Si: the Si(001) surface with 1 C, 1 O and 2 H added, and 1 Si removed, structure b71b58 by PBEsol => net change in energy since the start -3.81 eV
GaN: GaN with 1 C, 1 Mg and 1 H added, and 1 Ga and 1 N removed, in charge state −1, structure ed9249 by r2SCAN => net change in energy since the start -1.83 eV
HfO2: monoclinic HfO2 with 1 C, 1 F and 3 H added, and 1 O removed, structure db9967 by PBEsol => net change in energy since the start -3.30 eV
Al2O3: α-Al2O3 with 1 C and 1 H added, and 1 Al and 2 O removed, in charge state +2, structure d49d94 by r2SCAN => net change in energy since the start -1.72 eV
SiC: 4H-SiC with 2 Cl and 1 H added, in charge state +2, structure 772545 by PBEsol => net change in energy since the start -2.01 eV
SiO2: α-quartz with 1 C, 2 O and 1 H added, and 1 Si removed, in charge state +1, structure 486a76 by PBEsol => net change in energy since the start -0.32 eV